First-principles data

SrCaAuGa (R3m), constrained to the SrCaRhGa lattice
functional: MS-B86bl
calculated band gap: 0.0 eV

stannite-type Cu₂CdSiTe₄, +1.5% biaxial (001) strain at constant perpendicular cell length
functional: DFT-HSE06
calculated band gap: 1.2 eV

Ge₃Si (P-4m2), under an applied pressure of 4 GPa
functional: GFN1-xTB (tight binding)
remark: doubtful: the gap is so narrow that the bands may be crossed or inverted
calculated band gap: 0.1 eV

Y₂GeO₅ (yttrium oxyorthogermanate) (Cmc2₁), ε_biax = +1% in the (001) plane
functional: r2SCAN+rVV10
calculated band gap: 2.8 eV

TaNb2N3 (P31m)
functional: DFT-HSE06
calculated band gap: 0.0 eV

AuCrSe₂ (R3m)
functional: HSE12s
calculated band gap: 0.7 eV

GaAlPN (Pmm2)
functional: BLYP
calculated band gap: 0.0 eV

HfZr₂GeC₄ (P3m1)
functional: LAK
calculated band gap: 1.2 eV

GaAlSb₂ (P-4m2)
functional: r2SCAN+D3(BJ)
calculated band gap: 0.8 eV

AuPd (P-6m2)
functional: HSE12
calculated band gap: 0.0 eV

Mg₃CdTeS₃ (R3m), uniaxial strain ε = +0.5% along [11-20]
functional: r2SCAN50
calculated band gap: 4.8 eV

In₅Ga₂As₃P₄ (R3m)
functional: LC-ωPBE
calculated band gap: 5.1 eV

BaZnGe (P63/mmc), +1.6% biaxial strain in the (0001) plane
functional: rMGGAC
calculated band gap: 0.0 eV

HfSSe (C2/m)
functional: rVV10
calculated band gap: 0.5 eV

BaCa₂Bi₂ (P-3m1)
functional: DFT-PBEsol
calculated band gap: 1.0 eV

Ti2VGe2Si4 (C222)
functional: HSEsol
calculated band gap: 0.0 eV

ZrSn₂Se₄Te₂ (P3m1), ε_biax = -0.75% in the (0001) plane
functional: DFT (LDA)
calculated band gap: 0.0 eV

Ag₃AsS₂Te₂ (C2), constrained to the Ag₃SbS₂Te₂ lattice
functional: HISS
calculated band gap: 1.3 eV

Sc3In3Al2N8 (P2/m), -3% uniaxial strain along [010], other dimensions held
functional: DFT-PBEsol
calculated band gap: 1.8 eV

In₂Ga₂As₃Sb (Amm2)
functional: r2SCAN+SOC
remark: doubtful: so small a gap may close between the k-points
calculated band gap: 0.0 eV

TaWZr₂C₄ (Pmm2)
functional: DFT-HSE06
calculated band gap: 0.0 eV

Cs4BiSb3N4 (Cm)
functional: DFT-HSE06
remark: doubtful: it relaxed to a cell whose proportions differ from the given one's by over 8%
calculated band gap: 0.0 eV

BaCO₃ (barium carbonate) (R3m), ε_biax = +1% in the (0001) plane
functional: DFT-HSE06
calculated band gap: 6.4 eV

NiAuIn (Imma), +1% uniaxial strain along [010]
functional: DFT-r2SCAN
calculated band gap: 0.0 eV